DFT results

With PBEsol+U+SOC, we obtain for the point defect Mn_Sn in rock-salt tin(II) telluride (space group #225) (1 in 16) a total magnetization of the cell of 5 μ_B, a largest on-site spin moment of 4.563 μ_B and a maximum absolute m_orb over all atomic sites of 0.013 μ_B.

With SCAN, we obtain for the point defect P_O in anticotunnite lithium oxide (1 in 16) a total magnetization of the cell of 1 μ_B and a largest on-site spin moment of 0.329 μ_B.

With GAM, we obtain for the point defect V_As^0 (site 3 of 3) in Ga6AlAs7 (space group #146) (42-atom cell) (remark: doubtful) a total magnetization of the cell of 0.457 μ_B and a largest on-site spin moment of 0.056 μ_B.

With TPSS, we obtain for the point defect As_S in Cd2HgS2Se (space group #119) (1 in 10) (remark: doubtful) a total magnetization of the cell of 0.250 μ_B and a largest on-site spin moment of 0.044 μ_B.

With DFT-r2SCAN, we obtain for the point defect Sb_Sn in SrSnF6 (space group #149) (1 in 6) a total magnetization of the cell of 1 μ_B and a largest on-site spin moment of 0.238 μ_B.

Calculations on the point defect V_Nb^0 in CsBiNb2O7 (space group #26) (44-atom cell) with DFT-PBEsol yield a total magnetization of the cell of 1 μ_B and a largest on-site spin moment of 0.621 μ_B.

Calculations on Sc substituting for Ba (6-fold site) in Ba3P2O8 (space group R-3m) (8.33% Sc) with vdW-DF2 yield a total magnetization of the cell of 0.999 μ_B.

With DFT (LDA), we obtain for Rh substituting for Zn in Cu2ZnSnS4 (space group I-42m) (1 in 4) (remark: doubtful) a total magnetization of the cell of 0.000 μ_B and a largest on-site spin moment of 0.000 μ_B.